{"compound": "SnRe3S4Te4", "space_group": "R3m", "system": "As substitutional on S (next to 3 Re), 1/16 substitution", "method": "vdW-DF2", "density of states within about 0.4 eV of the Fermi energy [states/eV per atom]": 0.438}
{"compound": "PdPt3Ca2Si4", "space_group": "C222", "system": "neutral antisite Pd on the Ca sublattice, cell size N_atoms = 30", "method": "HSE06", "density of states within about 0.4 eV of the Fermi energy [states/eV per atom]": 0.333}
{"compound": "CaScTiPt2", "space_group": "I-4m2", "method": "BEEF-vdW", "density of states within about 0.4 eV of the Fermi energy [states/eV per atom]": 0.803}
{"compound": "Ge9Si2C", "space_group": "P3m1", "system": "Sn substitutional on Si (site 2 of 2), 1/6 substitution", "method": "PBEsol+D3(BJ)", "density of states within about 0.4 eV of the Fermi energy [states/eV per atom]": 0.110}
{"compound": "Sc2IrPtIn4", "space_group": "Amm2", "system": "neutral In vacancy (12-fold site), 24-atom cell", "method": "r2SCAN", "density of states within about 0.4 eV of the Fermi energy [states/eV per atom]": 0.496}
{"compound": "HgSn2PbTe4", "space_group": "Pmmm", "system": "Sb substitutional on Sn, 1/8 substitution", "method": "PBEsol", "density of states within about 0.4 eV of the Fermi energy [states/eV per atom]": 0.304}
{"compound": "FeB-type ZrGe", "system": "As substitutional on Ge, 1/16 substitution", "method": "r2SCAN+D3(BJ)", "density of states within about 0.4 eV of the Fermi energy [states/eV per atom]": 0.315}
{"compound": "IrAg2F6", "space_group": "P-31m", "system": "Hg substitutional on Ag, 1/6 substitution", "method": "r2SCAN", "remark": "doubtful", "density of states within about 0.4 eV of the Fermi energy [states/eV per atom]": 0.340}
{"compound": "AuPd17Mg9Ca9Si18", "space_group": "R3m", "method": "r2SCAN", "density of states within about 0.4 eV of the Fermi energy [states/eV per atom]": 0.388}
{"compound": "AlNi4PdP", "space_group": "P4/mmm", "system": "Ge substitutional on Al, 1/4 substitution", "method": "rVV10", "density of states within about 0.4 eV of the Fermi energy [states/eV per atom]": 0.353}
{"compound": "TiTe2", "space_group": "R-3m", "method": "HSE12s", "density of states within about 0.4 eV of the Fermi energy [states/eV per atom]": 0.284}
{"compound": "ZrSe3", "system": "nanosheet", "method": "r2SCAN", "density of states within about 0.4 eV of the Fermi energy [states/eV per atom]": 0.023}
{"compound": "Zn4Ag3", "space_group": "I4/mmm", "method": "AM05", "density of states within about 0.4 eV of the Fermi energy [states/eV per atom]": 0.234}
{"compound": "WTaS4", "space_group": "R3m", "system": "As substitutional on S (site 4 of 4), 1/16 substitution", "method": "HSE06+D3(BJ)", "density of states within about 0.4 eV of the Fermi energy [states/eV per atom]": 0.264}
{"compound": "FeRh2Al3", "space_group": "P4/mmm", "method": "LDA", "density of states within about 0.4 eV of the Fermi energy [states/eV per atom]": 0.557}
{"compound": "Rh3Y2Ge", "space_group": "R-3m", "system": "Si substitutional on Ge, 1/4 substitution", "method": "r2SCAN+SOC", "density of states within about 0.4 eV of the Fermi energy [states/eV per atom]": 0.502}